First-principles data

| crystal | space group | theory | result |
|---|---|---|---|
| ScZr₂Ni₂ | #12 | DFT-r2SCAN | elastic constant (C11) 181 GPa; elastic constant (C12) 81.1 GPa; elastic constant (C13) 72.9 GPa; elastic constant (C22) 164 GPa; elastic constant (C23) 82.6 GPa; elastic constant (C33) 176 GPa |
| C₅H₄MgN₂O₅ | #4 | r2SCAN+rVV10 | nearest neighbours (O–H) 0.97 Å; nearest neighbours (N–H) 1.03 Å; nearest neighbours (C–H) 1.08 Å; nearest neighbours (C–O) 1.25 Å; nearest neighbours (C–N) 1.32 Å; nearest neighbours (Mg–O) 2.03 Å |
| NiCrTe₂ | #14 | r2SCAN+rVV10 | states at the Fermi level per eV per atom of its element (Ni 3d) 0.32; states at the Fermi level per eV per atom of its element (Cr 3d) 0.34; states at the Fermi level per eV per atom of its element (Te 5s) 0.005; states at the Fermi level per eV per atom of its element (Te 5p) 0.19 |
| Y3Rh4Si4 | Immm | DFT-r2SCAN | interband ε2 (0.5 eV) 88; interband ε2 (0.75 eV) 57; interband ε2 (1 eV) 45; interband ε2 (1.25 eV) 28; interband ε2 (1.5 eV) 20; interband ε2 (2 eV) 13 |
| Mg₄NF₅ | #12 | DFT-r2SCAN | distance to the next valence band 1.33 eV |
| Ba₃SrCa₁₂ | #123 | DFT-r2SCAN | nearest neighbours (Ca–Ca) 4.03 Å; nearest neighbours (Sr–Ca) 4.03 Å; nearest neighbours (Ba–Ca) 4.07 Å |
| α-NdB₃O₆ | - | DFT-r2SCAN | mean Bader basin volume (Nd) 15.5 Å³; mean Bader basin volume (B) 1.4 Å³; mean Bader basin volume (O) 13.7 Å³ |
| V₂MoCr | #123 | DFT-r2SCAN | formation energy 0.0 eV per atom |
| La₂PdAg | #11 | DFT-r2SCAN | elastic constant (C44) 13.5 GPa; elastic constant (C55) 10.7 GPa; elastic constant (C66) 16.3 GPa; elastic constant (C15) 2.6 GPa; elastic constant (C25) 2.5 GPa; elastic constant (C35) -2.2 GPa |
| Rb₂Tl₂Se₃ | #12 | r2SCAN + spin-orbit coupling | valence spin splitting 0.00 meV; valence spin splitting coefficient α 0.00 eV Å; conduction spin splitting 0.00 meV; conduction spin splitting coefficient α 0.00 eV Å |
| Ti₈Ir₇Al₁₅ | #44 | DFT-r2SCAN | electrons per atom (filled shells, Ti 3d) 3.0; band centre from the Fermi level (filled shells, Ti 3d) -1.78 eV; electrons per atom (filled shells, Ir 5d) 8.1; band centre from the Fermi level (filled shells, Ir 5d) -3.49 eV; electrons per atom (filled shells, Al 3p) 2.3; band centre from the Fermi level (filled shells, Al 3p) -3.68 eV |
| Sc₃Ni₈Sn | #160 | DFT-r2SCAN | interband ε2 (0.5 eV) 77; interband ε2 (0.75 eV) 41; interband ε2 (1 eV) 46; interband ε2 (1.25 eV) 42; interband ε2 (1.5 eV) 34; interband ε2 (2 eV) 20 |
| Y₂Zr₃Rh₂ | #12 | DFT-r2SCAN | plasma frequency 2.78 eV; rms Fermi velocity 2.68 ×10⁵ m/s; resistivity times mean free path 18.5 ×10⁻¹⁶ Ω m²; lowest plasma frequency 2.18 eV; highest plasma frequency 3.07 eV; resistivity times mean free path along best axis 15.5 ×10⁻¹⁶ Ω m² |
| YGa₅Al | #123 | DFT-r2SCAN | interband ε2 (0.5 eV) 108; interband ε2 (0.75 eV) 62; interband ε2 (1 eV) 49; interband ε2 (1.25 eV) 45; interband ε2 (1.5 eV) 35; interband ε2 (2 eV) 21 |
| C₂₁H₂₈N₂O₆ | #1 | DFT-HSE06 | calculated band gap 3.4 eV |
| Ti₂Pd₂InGa | #187 | DFT-r2SCAN | calculated band gap 0.0 eV |
| RaFe₂F₇ | #2 | r2SCAN+U | volume 14 Å³ per atom |
| LiGdW2O8 | P2/c | DFT-r2SCAN | field gradient Vzz (Li) 0.124 ×10²¹ V/m²; field gradient's asymmetry (Li) 0.79; quadrupole coupling size (Li) 0.120 MHz; highest NQR line (Li) 0.066 MHz; field gradient Vzz (Gd) 14.0 ×10²¹ V/m²; field gradient's asymmetry (Gd) 0.87 |
| Rh2O3(II)-type Fe₂O₃ | - | r2SCAN+U | elastic constant (C44) 83.3 GPa; elastic constant (C55) 92.4 GPa; elastic constant (C66) 109 GPa |
| Ir₂CuZn | #12 | DFT-r2SCAN | elastic constant (C44) 124 GPa; elastic constant (C55) 89.8 GPa; elastic constant (C66) 63.6 GPa; elastic constant (C15) 14.8 GPa; elastic constant (C25) 26.9 GPa; elastic constant (C35) -45.5 GPa |
| SrHfS₃ | #11 | DFT-HSE06 | calculated band gap 1.8 eV |
| DyTa₇O₁₉ | #188 | DFT-r2SCAN | hole mass (in the ab plane) 8.0 m_e; hole mass (along c) 11 m_e |
| KCo₂In₉ | #191 | DFT-r2SCAN | log moment slope with log volume 9.48; hydrostatic bulk modulus 52.3 GPa |
| Y₂Rh₅ZnGe₂ | #127 | DFT-r2SCAN | reflectance (450 nm) 43 %; reflectance (550 nm) 56 %; reflectance (633 nm) 60 %; reflectance (650 nm) 59 % |